First-principles data

[r2SCAN+rVV10] PuZnRbSe3 (Cmcm): mean electron mass = 4.20 electron masses
[r2SCAN] Pb2PtF8 (C2/m): mean electron mass = 0.79 electron masses
[r2SCAN+rVV10] InRb3Br6 (P21/c): mean electron mass = 0.79 electron masses
[r2SCAN] Mg2Na2AsP (P4mm): mean electron mass = 0.23 electron masses
[r2SCAN+rVV10] MgAcGeI (R-3m): mean electron mass = 0.58 electron masses
[r2SCAN+rVV10] In2BiTe4 (P4/nnc): mean electron mass = 0.36 electron masses
[r2SCAN] GaNaCl2F2 (Cmcm): mean electron mass = 0.59 electron masses
[r2SCAN] ZnCaAsF (P4/nmm): mean electron mass = 0.27 electron masses
[r2SCAN+U] UYSi2O8 (I-4m2): mean electron mass = 35.00 electron masses
[r2SCAN+U] CoNaAsCl6 (P312): mean electron mass = 25.00 electron masses
[r2SCAN] RbLiOsO4 (I-4): mean electron mass = 8.70 electron masses
[r2SCAN+rVV10] YBiO2Br2 (P4mm): mean electron mass = 0.31 electron masses